First-principles data

Task: estimate the DD-PBE0 result for oxygen interstitial (O_i) in a-In-Ga-Zn-O with In:Ga:Zn = 2:1:1 (at a site where it rests at charge 0 as a peroxide ion, with O bonded to In at 2.19 Å, In at 2.19 Å, and O bonded to Zn at 1.94 Å, Zn at 2.04 Å) (remark: a learned potential made the glass; not checked against measurements, and a related check on crystals missed; a single hole may be bound too weakly; one site in one model).
Answer: U_eff -1.17 eV

Q: What does ωB97M-V/SMD//B3LYP-D4 give for Si nitride Si-N bond cleavage by HF + H3O⁺ (Si(NHSiH3)(NH2)2-NH2 cluster, water as solvent) (extra explicit H2O: 3, etchant: 1 mol/L, preassociated, mechanism: associative) (remark: this method missed its lab check; ωB97M-V's Si-N barriers are far below those from measured etch rates)?
A: The activation free energy at 25 °C (largest rise from the reactants or any earlier minimum) is 31.0 kJ mol⁻¹ and the per-bond log10 TST rate (rate in s⁻¹) for 1 M preassociated etchant at T = 25 °C is 7.4.

Task: estimate the RPBE//rev-vdW-DF2 result for scission of surface-bound CH3C(CH)CH into surface-bound CH3CCH and CH on Mo(110).
Answer: forward activation barrier from the adsorbed reactant 0.32 eV

Q: What does LAK on r2SCAN geometries give for an O atom (bonded to 1 In, 1 Ga and 2 Zn at 1.86 to 2.31 Å) in a-InGaZnO4 at a low density of 4.75 g/cm³ (defect-free, melt-quenched sample 5) (remark: such values missed their lab check; a learned potential made the glass)?
A: The NQCC C_Q for ¹⁷O is 3.21 MHz.